DFT results

- amorphous 2:1:2 indium-gallium-zinc oxide, Zn atom (neighbours O at 1.93, 1.94 and 2.11 Å; nearest metal In at 3.00 Å; 1.89 Å from the defect) at an O vacancy (charge +1; the missing O was bonded to 2 In, 1 Ga and 1 Zn; nearest metals Ga at 1.8 Å, Zn at 1.9 Å, In at 2.7 Å, In at 2.7 Å and Zn at 3.3 Å): r²SCAN (remark: a learned potential made the glass; this form is never the stable one in HSE06) site-projected s spin magnetisation (PAW sphere) 0.048 electrons, np↑ − np↓ within the atomic PAW sphere 0.045 electrons, d-orbital spin population in the atom's PAW sphere 0.003 electrons
- amorphous 1:2:1 indium-gallium-zinc oxide, In atom (neighbours O at 2.05, 2.14, 2.16, 2.16 and 2.26 Å; nearest metal Ga at 2.97 Å; 2.91 Å from the defect) at interstitial H (charge 0; as H on metal; nearest metals Ga at 1.7 Å, Ga at 2.7 Å, In at 2.9 Å, Ga at 3.0 Å and Ga at 3.1 Å): LAK on r2SCAN geometries (remark: a learned potential made the glass; this form is never the stable one in HSE06) site-projected s spin magnetisation (PAW sphere) -0.001 electrons, np↑ − np↓ within the atomic PAW sphere -0.002 electrons, d-orbital spin population in the atom's PAW sphere 0.000 electrons
- non-crystalline Ga2O3, O atom (neighbours Ga at 1.90 Å (which has 4 O), Ga at 1.91 Å (4 O), Ga at 2.00 Å (5 O); 2.62 Å from the defect) at an O vacancy (charge +1; the missing O was bonded to 3 Ga; nearest metals Ga at 1.8 Å, Ga at 1.8 Å, Ga at 1.9 Å, Ga at 3.4 Å and Ga at 3.5 Å): r²SCAN (remark: a learned potential made the glass; this form is never the stable one in HSE06) site-projected s spin magnetisation (PAW sphere) 0.008 electrons, np↑ − np↓ within the atomic PAW sphere 0.065 electrons
- amorphous Ga-Zn oxide (Ga:Zn = 5:1), Ga atom (neighbours O at 1.86, 1.92, 1.92, 2.04 and 2.13 Å; nearest metal Ga at 3.01 Å; 4.83 Å from the defect) at an O vacancy holding two H (charge +1; as H2; the missing O was bonded to 3 Ga; nearest metals Ga at 1.7 Å, Ga at 2.6 Å, Ga at 2.8 Å, Ga at 2.9 Å and Ga at 3.4 Å): r²SCAN (remark: a learned potential made the glass; this form is never the stable one in HSE06) site-projected s spin magnetisation (PAW sphere) 0.004 electrons, np↑ − np↓ within the atomic PAW sphere 0.002 electrons, d-orbital spin population in the atom's PAW sphere 0.001 electrons
- non-crystalline InGaZnO4, Zn atom (neighbours O at 1.92, 1.97 and 1.98 Å; H at 1.65 and 1.75 Å; nearest metal Zn at 2.95 Å; 1.65 Å from the defect) at an O vacancy holding two H (charge +1; as two H on metals; the missing O was bonded to 3 In and 1 Zn; nearest metals Zn at 1.7 Å, In at 2.3 Å, In at 2.3 Å, In at 2.5 Å and Zn at 3.0 Å): HSE06 on r2SCAN geometries (remark: a learned potential made the glass; the structure isn't a minimum in HSE06; this form is never the stable one in HSE06) site-projected s spin magnetisation (PAW sphere) -0.015 electrons, np↑ − np↓ within the atomic PAW sphere 0.000 electrons, d-orbital spin population in the atom's PAW sphere 0.078 electrons
- amorphous In-Ga-Zn oxide (In:Ga:Zn = 5:1:6), In atom (neighbours O at 2.05, 2.13, 2.18, 2.20 and 2.27 Å; H at 2.09 Å; nearest metal Zn at 3.02 Å; 2.09 Å from the defect) at interstitial H (charge 0; as H on metal; nearest metals Zn at 1.8 Å, Zn at 1.9 Å, In at 2.1 Å, Zn at 2.1 Å and In at 3.2 Å): HSE06 on r2SCAN geometries (remark: a learned potential made the glass; the structure isn't a minimum in HSE06; this form is never the stable one in HSE06) site-projected s spin magnetisation (PAW sphere) -0.005 electrons, np↑ − np↓ within the atomic PAW sphere -0.002 electrons, d-orbital spin population in the atom's PAW sphere 0.011 electrons
- amorphous GaZnO_x (Ga/Zn = 1/1), Ga atom (neighbours O at 1.82, 1.83, 1.86 and 1.90 Å; nearest metal Ga at 3.10 Å; 4.42 Å from the defect) at an O vacancy holding one H (charge 0; as H on metal; the missing O was bonded to 2 Ga and 1 Zn; nearest metals Ga at 1.6 Å, Ga at 1.9 Å, Zn at 2.5 Å, Zn at 3.0 Å and Zn at 3.3 Å): LAK on r2SCAN geometries (remark: a learned potential made the glass; this form is never the stable one in HSE06) site-projected s spin magnetisation (PAW sphere) 0.001 electrons, np↑ − np↓ within the atomic PAW sphere 0.001 electrons, d-orbital spin population in the atom's PAW sphere 0.001 electrons
- amorphous In-Ga oxide (In:Ga = 1:5), O atom (neighbours Ga at 1.77 Å (which has 3 O), Ga at 1.79 Å (4 O); 3.15 Å from the defect) at an O vacancy (charge +1; the missing O was bonded to 1 In and 2 Ga; nearest metals Ga at 1.5 Å, Ga at 2.0 Å, In at 2.5 Å, Ga at 3.3 Å and Ga at 3.6 Å): HSE06 on r2SCAN geometries (remark: a learned potential made the glass; this form is never the stable one in HSE06) site-projected s spin magnetisation (PAW sphere) 0.003 electrons, np↑ − np↓ within the atomic PAW sphere 0.052 electrons
- amorphous 4:2:3 indium-gallium-zinc oxide, O atom (neighbours In at 2.12 Å (which has 6 O), In at 2.14 Å (6 O), In at 2.18 Å (6 O); 2.84 Å from the defect) at an O vacancy (charge +1; the missing O was bonded to 2 In and 1 Ga; nearest metals Ga at 1.7 Å, In at 2.0 Å, In at 2.1 Å, In at 3.1 Å and Ga at 3.2 Å): LAK on r2SCAN geometries (remark: a learned potential made the glass; this form is never the stable one in HSE06) site-projected s spin magnetisation (PAW sphere) 0.005 electrons, np↑ − np↓ within the atomic PAW sphere 0.045 electrons
- amorphous InGaO_x (In/Ga = 2/1), O atom (neighbours Ga at 1.86 Å (which has 4 O), In at 2.22 Å (5 O), In at 2.24 Å (6 O); 2.43 Å from the defect) at an O vacancy (charge +1; the missing O was bonded to 2 In and 2 Ga; nearest metals In at 1.8 Å, Ga at 2.0 Å, In at 2.3 Å, Ga at 2.8 Å and Ga at 3.4 Å): LAK on r2SCAN geometries (remark: a learned potential made the glass; it may ionize in a larger cell; this form is never the stable one in HSE06) site-projected s spin magnetisation (PAW sphere) 0.009 electrons, np↑ − np↓ within the atomic PAW sphere 0.057 electrons
- amorphous GaZnO_x (Ga/Zn = 1/5), Zn atom (neighbours O at 1.97, 1.99, 2.02, 2.13 and 2.25 Å; nearest metal Zn at 2.94 Å; 4.89 Å from the defect) at interstitial H (charge 0; as H on metal; nearest metals Zn at 1.7 Å, Zn at 1.8 Å, Zn at 3.0 Å, Zn at 3.1 Å and Zn at 3.3 Å): HSE06 on r2SCAN geometries (remark: a learned potential made the glass; this form is never the stable one in HSE06) site-projected s spin magnetisation (PAW sphere) -0.002 electrons, np↑ − np↓ within the atomic PAW sphere 0.000 electrons, d-orbital spin population in the atom's PAW sphere 0.007 electrons
- amorphous InGaO_x (In/Ga = 1/2), H atom (neighbours In at 1.93 Å (which has 4 O), In at 2.03 Å (4 O); nearest O at 2.77 and 2.79 Å) at an O vacancy holding one H (charge 0; as H on metal; the missing O was bonded to 2 In and 1 Ga; nearest metals In at 1.8 Å, Ga at 1.9 Å, In at 2.4 Å, Ga at 3.2 Å and Ga at 3.3 Å): r²SCAN (remark: a learned potential made the glass; it may ionize in a larger cell; this form is never the stable one in HSE06) site-projected s spin magnetisation (PAW sphere) 0.044 electrons
- amorphous 3:1:2 indium-gallium-zinc oxide, In atom (neighbours O at 2.08, 2.08, 2.11 and 2.14 Å; H at 1.97 Å; nearest metal In at 3.00 Å; 1.97 Å from the defect) at interstitial H (charge 0; as H on metal; nearest metals Zn at 1.9 Å, In at 2.0 Å, Ga at 2.6 Å, In at 2.9 Å and Zn at 3.0 Å): LAK on r2SCAN geometries (remark: a learned potential made the glass; the structure isn't a minimum in HSE06; this form is never the stable one in HSE06) site-projected s spin magnetisation (PAW sphere) -0.007 electrons, np↑ − np↓ within the atomic PAW sphere 0.002 electrons, d-orbital spin population in the atom's PAW sphere 0.021 electrons
- amorphous 1:3:6 indium-gallium-zinc oxide, Zn atom (neighbours O at 1.87, 1.91, 1.93 and 2.24 Å; nearest metal Zn at 2.94 Å; 4.67 Å from the defect) at an O vacancy (charge +1; the missing O was bonded to 2 Ga and 2 Zn; nearest metals Ga at 1.8 Å, Zn at 2.2 Å, Zn at 2.4 Å, Ga at 3.0 Å and Zn at 3.1 Å): LAK on r2SCAN geometries (remark: a learned potential made the glass; it may ionize in a larger cell; this form is never the stable one in HSE06) site-projected s spin magnetisation (PAW sphere) 0.007 electrons, np↑ − np↓ within the atomic PAW sphere 0.005 electrons, d-orbital spin population in the atom's PAW sphere 0.000 electrons
- amorphous In-Ga-Zn oxide (In:Ga:Zn = 1:3:2), Zn atom (neighbours O at 1.94, 2.02, 2.05 and 2.13 Å; nearest metal Ga at 2.95 Å; 1.86 Å from the defect) at an O vacancy (charge +1; the missing O was bonded to 2 Ga and 1 Zn; nearest metals Ga at 1.6 Å, Zn at 1.9 Å, Ga at 2.5 Å, Ga at 3.0 Å and In at 3.5 Å): LAK on r2SCAN geometries (remark: a learned potential made the glass; it may ionize in a larger cell; this form is never the stable one in HSE06) site-projected s spin magnetisation (PAW sphere) 0.009 electrons, np↑ − np↓ within the atomic PAW sphere 0.007 electrons, d-orbital spin population in the atom's PAW sphere 0.007 electrons
- amorphous InGaO_x (In/Ga = 1/1), In atom (neighbours O at 2.06, 2.11, 2.15, 2.20, 2.23 and 2.43 Å; nearest metal In at 3.30 Å; 4.75 Å from the defect) at an O vacancy (charge +1; the missing O was bonded to 2 In and 1 Ga; nearest metals Ga at 1.7 Å, In at 1.9 Å, In at 2.7 Å, Ga at 3.1 Å and Ga at 3.3 Å): LAK on r2SCAN geometries (remark: a learned potential made the glass; this form is never the stable one in HSE06) site-projected s spin magnetisation (PAW sphere) 0.001 electrons, np↑ − np↓ within the atomic PAW sphere 0.001 electrons, d-orbital spin population in the atom's PAW sphere 0.000 electrons
- amorphous InZnO_x (In/Zn = 1/1), O atom (neighbours Zn at 1.87 Å (which has 4 O), In at 2.08 Å (6 O), In at 2.20 Å (6 O); 2.63 Å from the defect) at an O vacancy (charge +1; the missing O was bonded to 1 In and 3 Zn; nearest metals In at 1.8 Å, Zn at 1.9 Å, Zn at 2.2 Å, Zn at 2.6 Å and Zn at 3.3 Å): r²SCAN (remark: a learned potential made the glass; it may ionize in a larger cell; this form is never the stable one in HSE06) site-projected s spin magnetisation (PAW sphere) 0.005 electrons, np↑ − np↓ within the atomic PAW sphere 0.055 electrons
- amorphous In-Ga-Zn oxide (In:Ga:Zn = 1:1:4), O atom (neighbours Zn at 1.99 Å (which has 4 O), Zn at 2.16 Å (5 O), In at 2.21 Å (5 O), In at 2.22 Å (6 O); 2.57 Å from the defect) with the most spin in its sphere at interstitial H (charge 0; as H on metal; nearest metals Zn at 1.7 Å, Zn at 1.7 Å, Zn at 3.3 Å, Ga at 3.4 Å and In at 3.5 Å): LAK on r2SCAN geometries (remark: a learned potential made the glass; the structure isn't a minimum in HSE06; this form is never the stable one in HSE06) site-projected s spin magnetisation (PAW sphere) 0.004 electrons, np↑ − np↓ within the atomic PAW sphere 0.163 electrons
- amorphous In-Ga-Zn oxide (In:Ga:Zn = 1:1:2), Ga atom (neighbours O at 1.88, 1.89, 1.91 and 2.00 Å; nearest metal Zn at 2.77 Å; 1.77 Å from the defect) with the most spin in its sphere at an O vacancy (charge +1; the missing O was bonded to 2 In and 1 Ga; nearest metals Ga at 1.8 Å, In at 2.2 Å, In at 2.2 Å, Ga at 3.3 Å and Ga at 3.5 Å): HSE06 on r2SCAN geometries (remark: a learned potential made the glass; it may ionize in a larger cell; this form is never the stable one in HSE06) site-projected s spin magnetisation (PAW sphere) 0.039 electrons, np↑ − np↓ within the atomic PAW sphere 0.049 electrons, d-orbital spin population in the atom's PAW sphere 0.012 electrons
- amorphous In-Zn oxide (In:Zn = 1:3), O atom (neighbours Zn at 2.06 Å (which has 4 O), In at 2.11 Å (5 O), In at 2.25 Å (6 O), In at 2.33 Å (6 O), Zn at 2.50 Å (5 O); H at 2.30 Å; 2.3 Å from the defect) at interstitial H (charge 0; as H on metal; nearest metals Zn at 1.7 Å, Zn at 1.8 Å, Zn at 2.8 Å, Zn at 2.9 Å and In at 2.9 Å): HSE06 on r2SCAN geometries (remark: a learned potential made the glass; the structure isn't a minimum in HSE06; this form is never the stable one in HSE06) site-projected s spin magnetisation (PAW sphere) 0.005 electrons, np↑ − np↓ within the atomic PAW sphere 0.093 electrons
- amorphous Ga-Zn oxide (Ga:Zn = 1:2), Zn atom (neighbours O at 1.98, 2.03, 2.05, 2.12 and 2.27 Å; H at 1.72 Å; nearest metal Zn at 2.73 Å; 1.72 Å from the defect) at interstitial H (charge 0; as H on metal; nearest metals Zn at 1.7 Å, Ga at 1.9 Å, Ga at 2.7 Å, Zn at 2.9 Å and Ga at 2.9 Å): LAK on r2SCAN geometries (remark: a learned potential made the glass; the structure isn't a minimum in HSE06; this form is never the stable one in HSE06) site-projected s spin magnetisation (PAW sphere) -0.009 electrons, np↑ − np↓ within the atomic PAW sphere -0.004 electrons, d-orbital spin population in the atom's PAW sphere 0.076 electrons
- amorphous InZnO_x (In/Zn = 1/2), In atom (neighbours O at 2.05, 2.12, 2.14, 2.27 and 2.49 Å; nearest metal In at 3.16 Å; 4.11 Å from the defect) at interstitial H (charge 0; as H on metal; nearest metals Zn at 1.7 Å, Zn at 1.8 Å, In at 2.3 Å, In at 2.7 Å and Zn at 3.5 Å): LAK on r2SCAN geometries (remark: a learned potential made the glass; this form is never the stable one in HSE06) site-projected s spin magnetisation (PAW sphere) 0.001 electrons, np↑ − np↓ within the atomic PAW sphere 0.002 electrons, d-orbital spin population in the atom's PAW sphere 0.001 electrons
- amorphous In-Ga-Zn oxide (In:Ga:Zn = 1:4:1), In atom (neighbours O at 2.04, 2.08, 2.15, 2.19 and 2.38 Å; nearest metal Ga at 3.11 Å; 4.35 Å from the defect) at an O vacancy (charge +1; the missing O was bonded to 1 In and 2 Ga; nearest metals Ga at 1.8 Å, Ga at 1.9 Å, In at 2.2 Å, Ga at 3.0 Å and Ga at 3.2 Å): HSE06 on r2SCAN geometries (remark: a learned potential made the glass; this form is never the stable one in HSE06) site-projected s spin magnetisation (PAW sphere) 0.002 electrons, np↑ − np↓ within the atomic PAW sphere 0.000 electrons, d-orbital spin population in the atom's PAW sphere 0.000 electrons
- amorphous GaZnO_x (Ga/Zn = 2/1), H atom (neighbours Zn at 1.71 Å (which has 3 O), Ga at 1.76 Å (4 O); nearest O at 2.45 and 2.56 Å) at an O vacancy holding one H (charge 0; as H on metal; the missing O was bonded to 2 Ga and 2 Zn; nearest metals Zn at 1.7 Å, Ga at 2.1 Å, Zn at 2.4 Å, Ga at 2.5 Å and Ga at 3.5 Å): HSE06 on r2SCAN geometries (remark: a learned potential made the glass; this form is never the stable one in HSE06) site-projected s spin magnetisation (PAW sphere) 0.001 electrons